DFT results

1. (100) NaInTe$_{2}$ surface in I4/mcm: r²SCAN+rVV10 valence band maximum below the vacuum level 5.8 eV
2. Zn$_{2}$InPN$_{4}$ in Pc: DFT-HSE06 calculated minimum direct energy gap 3.07 eV, calculated band-gap energy (incl. SOC) 2.96 eV, calculated density 5.96 g/cm^3, formation energy ΔE$_{cp}$ relative to the most competing phases 10 meV per atom